Y6MnSi2S14 [P3] (600 K) was studied in r²SCAN, where its lattice thermal conductivity equals 1.1 W/m·K, its κL (isotopically pure) equals 1.1 W/m·K, its lattice thermal conductivity at a grain size of 100 nm equals 0.96 W/m·K, its lattice thermal diffusivity αL equals 0.58 mm²/s, its CV equals 1.93 MJ/(m³ K) and its heat-capacity-weighted mean anharmonic linewidth relative to frequency (%) equals 4.5.

Within r²SCAN, Zr2Pt2AlSb [I-42d] (at 300 K) is found to have a lattice thermal conductivity of 12 W/m·K, a κL (isotopically pure) of 12 W/m·K, a lattice thermal conductivity at a grain size of 100 nm of 6.1 W/m·K, a lattice thermal diffusivity αL of 6.6 mm²/s, a CV of 1.87 MJ/(m³ K) and a heat-capacity-weighted mean anharmonic linewidth relative to frequency (%) of 0.53.

Within r²SCAN+rVV10, ScPSe2S2 [P-1] (300 K) is found to have a lattice thermal conductivity of 2.2 W/m·K, a κL (isotopically pure) of 2.2 W/m·K, a lattice thermal conductivity at a grain size of 100 nm of 1.6 W/m·K, a lattice thermal diffusivity αL of 1.4 mm²/s, a CV of 1.53 MJ/(m³ K) and a heat-capacity-weighted mean anharmonic linewidth relative to frequency (%) of 2.0.

orthorhombic erbium cobaltite (300 K) was studied in r²SCAN+U, where its lattice thermal conductivity equals 11 W/m·K, its κL (isotopically pure) equals 11 W/m·K, its lattice thermal conductivity at a grain size of 100 nm equals 6.3 W/m·K, its lattice thermal diffusivity αL equals 3.6 mm²/s, its CV equals 3.07 MJ/(m³ K) and its heat-capacity-weighted mean anharmonic linewidth relative to frequency (%) equals 1.3.

Within r²SCAN, Yb2O2S [P-3m1] (at 600 K) is found to have a phononic part of the thermal conductivity for heat flow along the crystallographic a axis of 7.9 W/m·K, a b-direction phonon thermal conductivity kph of 7.9 W/m·K and a κph ∥ c of 4.4 W/m·K.

Within r²SCAN+rVV10, Ca4P2Te [I-42d] (300 K) is found to have a phononic part of the thermal conductivity for heat flow along the crystallographic a axis of 1.8 W/m·K, a b-direction phonon thermal conductivity kph of 1.8 W/m·K and a κph ∥ c of 2.2 W/m·K.

Within r²SCAN, strontium hexaaluminate [P63mc] (600 K) is found to have a lattice thermal conductivity of 4.1 W/m·K, a κL (isotopically pure) of 4.1 W/m·K, a lattice thermal conductivity at a grain size of 100 nm of 3.7 W/m·K, a lattice thermal diffusivity αL of 1.0 mm²/s, a CV of 3.96 MJ/(m³ K) and a heat-capacity-weighted mean anharmonic linewidth relative to frequency (%) of 2.9.

Within r²SCAN, AlSiP [R3m] (at 600 K) is found to have a phononic part of the thermal conductivity for heat flow along the crystallographic a axis of 38 W/m·K, a b-direction phonon thermal conductivity kph of 38 W/m·K and a κph ∥ c of 29 W/m·K.